DFT results

SnAg$_{3}$Au$_{3}$In$_{5}$ (P3m1, No. 156); PET-OMat-S (machine-learned potential); elastic constant C44 16.70 GPa; Poisson's ratio (Hill average) 0.373; longitudinal speed of sound in a polycrystal 2.902 km/s; transverse speed of sound in a polycrystal 1.304 km/s; elastic Debye temperature 152.2 K
Co$_{3}$Si (Pm$\bar{3}$m, No. 221); DFT-HSE06; elastic constant C44 134.7 GPa; largest spin moment on one atom 1.776 μB; Poisson's ratio (Hill average) 0.295
RhCd3Cu4 (I4/mmm); MACE-MPA-0 (machine-learned potential); elastic constant C44 62.77 GPa; Poisson's ratio (Hill average) 0.356; longitudinal speed of sound in a polycrystal 4.019 km/s; transverse speed of sound in a polycrystal 1.901 km/s; elastic Debye temperature 255.8 K
CoPt (P$\bar{3}$m1, No. 164); EAM (force field); elastic constant C44 62.15 GPa; Poisson's ratio (Hill average) 0.373; longitudinal speed of sound in a polycrystal 4.414 km/s; transverse speed of sound in a polycrystal 1.986 km/s; elastic Debye temperature 283.4 K
MoIrCuAl5 (P3m1); PET-OMat-S (machine-learned potential); elastic constant C44 53.92 GPa; Poisson's ratio (Hill average) 0.351; longitudinal speed of sound in a polycrystal 5.414 km/s; transverse speed of sound in a polycrystal 2.593 km/s; elastic Debye temperature 348.6 K
Ti$_{2}$Ni$_{2}$Au (P4/mbm, No. 127); SevenNet-l3i5 (machine-learned potential); elastic constant C44 50.42 GPa; Poisson's ratio (Hill average) 0.371; longitudinal speed of sound in a polycrystal 4.874 km/s; transverse speed of sound in a polycrystal 2.207 km/s; elastic Debye temperature 304.6 K
AlPSnS (P3m1); PET-OMAD-S+D3(BJ) (machine-learned potential); elastic constant C44 24.33 GPa; Poisson's ratio (Hill average) 0.242
MnPt$_{6}$Zn (P4/mmm, No. 123); SevenNet-0 (machine-learned potential); elastic constant C44 54.44 GPa; Poisson's ratio (Hill average) 0.409; longitudinal speed of sound in a polycrystal 3.918 km/s; transverse speed of sound in a polycrystal 1.540 km/s; elastic Debye temperature 209.3 K
SrCaIrRh$_{3}$ (R3m, No. 160); PET-MAD-S 1.6 (machine-learned potential); elastic constant C44 36.19 GPa; Poisson's ratio (Hill average) 0.341; longitudinal speed of sound in a polycrystal 4.462 km/s; transverse speed of sound in a polycrystal 2.190 km/s; elastic Debye temperature 277.5 K
La$_{5}$YSe$_{4}$ (I4/m, No. 87); PET-OMat-S (machine-learned potential); elastic constant C44 8.38 GPa; Poisson's ratio (Hill average) 0.340; longitudinal speed of sound in a polycrystal 3.501 km/s; transverse speed of sound in a polycrystal 1.724 km/s; elastic Debye temperature 185.5 K
Hg2SnS2Te (I4/mmm); PET-MAD-S 1.6 (machine-learned potential); elastic constant C44 14.25 GPa; Poisson's ratio (Hill average) 0.337; longitudinal speed of sound in a polycrystal 3.081 km/s; transverse speed of sound in a polycrystal 1.527 km/s; elastic Debye temperature 173.8 K
SnSi$_{5}$ (R32, No. 155); PET-OMat-S (machine-learned potential); elastic constant C44 42.09 GPa; Poisson's ratio (Hill average) 0.235; Vickers hardness (empirical estimate) 7.152 GPa; longitudinal speed of sound in a polycrystal 6.548 km/s; transverse speed of sound in a polycrystal 3.852 km/s; elastic Debye temperature 450.5 K
TlAuSe (P4/nmm, No. 129); r2SCAN+rVV10; elastic constant C44 5.43 GPa; Poisson's ratio (Hill average) 0.404
Hf$_{2}$C (P$\bar{3}$m1, No. 164); DFT-HSE06; elastic constant C44 6.72 GPa
Nb3Al2 (P4/mbm); PET-MAD-S 1.6 (machine-learned potential); elastic constant C44 120.9 GPa; Poisson's ratio (Hill average) 0.240; longitudinal speed of sound in a polycrystal 6.448 km/s; transverse speed of sound in a polycrystal 3.773 km/s; elastic Debye temperature 483.4 K
LiLuPtGe (F$\bar{4}$3m, No. 216); DFT-r2SCAN; elastic constant C44 64.30 GPa; Poisson's ratio (Hill average) 0.323; longitudinal speed of sound in a polycrystal 3.916 km/s; transverse speed of sound in a polycrystal 2.002 km/s; elastic Debye temperature 262.4 K
Pb$_{2}$Lu$_{2}$ZnW$_{2}$O$_{12}$ (R$\bar{3}$, No. 148); MACE-MPA-0+D3(BJ) (machine-learned potential); elastic constant C44 60.77 GPa; Poisson's ratio (Hill average) 0.324; longitudinal speed of sound in a polycrystal 4.440 km/s; transverse speed of sound in a polycrystal 2.267 km/s; elastic Debye temperature 324.5 K
YCoF6 (R-3); PET-OMat-S (machine-learned potential); elastic constant C44 25.06 GPa; Poisson's ratio (Hill average) 0.103; longitudinal speed of sound in a polycrystal 3.540 km/s; transverse speed of sound in a polycrystal 2.355 km/s; elastic Debye temperature 311.0 K
Sr$_{2}$ZnH$_{6}$ (I4/mmm, No. 139); PET-MAD-S 1.6 (machine-learned potential); elastic constant C44 33.98 GPa; Poisson's ratio (Hill average) 0.230; longitudinal speed of sound in a polycrystal 4.455 km/s; transverse speed of sound in a polycrystal 2.637 km/s; elastic Debye temperature 381.9 K
ZrTe$_{3}$ (P4/mmm, No. 123); MACE-MPA-0 (machine-learned potential); elastic constant C44 1.10 GPa; Poisson's ratio (Hill average) 0.419
AgIn$_{4}$ (R$\bar{3}$m, No. 166); MACE-MPA-0 (machine-learned potential); elastic constant C44 6.93 GPa; Poisson's ratio (Hill average) 0.434; longitudinal speed of sound in a polycrystal 2.376 km/s; transverse speed of sound in a polycrystal 0.809 km/s; elastic Debye temperature 93.68 K
Ga$_{3}$AlNAs$_{3}$ (P3m1, No. 156); GFN1-xTB (tight binding); elastic constant C44 21.03 GPa; Poisson's ratio (Hill average) 0.319; Vickers hardness (empirical estimate) 4.121 GPa; longitudinal speed of sound in a polycrystal 4.629 km/s; transverse speed of sound in a polycrystal 2.388 km/s; elastic Debye temperature 290.4 K
MgLaCo$_{2}$Sb$_{2}$ (P$\bar{3}$m1, No. 164); PET-OMat-S (machine-learned potential); elastic constant C44 53.05 GPa; Poisson's ratio (Hill average) 0.257; longitudinal speed of sound in a polycrystal 4.463 km/s; transverse speed of sound in a polycrystal 2.551 km/s; elastic Debye temperature 309.7 K
Hg$_{3}$MgSTe$_{3}$ (R3m, No. 160); MACE-MPA-0 (machine-learned potential); elastic constant C44 10.42 GPa; Poisson's ratio (Hill average) 0.338; longitudinal speed of sound in a polycrystal 2.900 km/s; transverse speed of sound in a polycrystal 1.434 km/s; elastic Debye temperature 147.7 K
LiNbRuPb (F$\bar{4}$3m, No. 216); DFT (LDA); elastic constant C44 71.24 GPa; Poisson's ratio (Hill average) 0.343; longitudinal speed of sound in a polycrystal 4.728 km/s; transverse speed of sound in a polycrystal 2.313 km/s; elastic Debye temperature 309.6 K
LaPtAuCd2 (P4/nmm); PET-MAD-S 1.6 (machine-learned potential); elastic constant C44 33.46 GPa; Poisson's ratio (Hill average) 0.362; longitudinal speed of sound in a polycrystal 3.247 km/s; transverse speed of sound in a polycrystal 1.509 km/s; elastic Debye temperature 178.6 K
Nb2Mo5 (I4/mmm); SevenNet-l3i5 (machine-learned potential); elastic constant C44 28.54 GPa; Poisson's ratio (Hill average) 0.421; longitudinal speed of sound in a polycrystal 5.305 km/s; transverse speed of sound in a polycrystal 1.958 km/s; elastic Debye temperature 259.8 K
KPbF$_{3}$ (Pm$\bar{3}$m, No. 221); PBEsol+D3; elastic constant C44 2.34 GPa; Poisson's ratio (Hill average) 0.383; longitudinal speed of sound in a polycrystal 3.807 km/s; transverse speed of sound in a polycrystal 1.657 km/s; elastic Debye temperature 201.3 K
Mn2CrSnS6 (R3); SevenNet-0 (machine-learned potential); elastic constant C44 22.07 GPa; Poisson's ratio (Hill average) 0.278; longitudinal speed of sound in a polycrystal 4.195 km/s; transverse speed of sound in a polycrystal 2.328 km/s; elastic Debye temperature 291.4 K
CdHg$_{5}$S$_{2}$Te$_{4}$ (P3m1, No. 156); DFT-PBEsol; elastic constant C44 11.98 GPa; Poisson's ratio (Hill average) 0.360; longitudinal speed of sound in a polycrystal 2.919 km/s; transverse speed of sound in a polycrystal 1.365 km/s; elastic Debye temperature 145.0 K
Sr$_{4}$In$_{5}$La (P4/mmm, No. 123); MACE-MPA-0 (machine-learned potential); elastic constant C44 26.12 GPa; Poisson's ratio (Hill average) 0.237; longitudinal speed of sound in a polycrystal 3.143 km/s; transverse speed of sound in a polycrystal 1.845 km/s; elastic Debye temperature 189.0 K
MnPd$_{3}$Ni$_{12}$ (P4/mmm, No. 123); PET-OMat-S (machine-learned potential); elastic constant C44 110.6 GPa; Poisson's ratio (Hill average) 0.308; longitudinal speed of sound in a polycrystal 5.545 km/s; transverse speed of sound in a polycrystal 2.922 km/s; elastic Debye temperature 427.0 K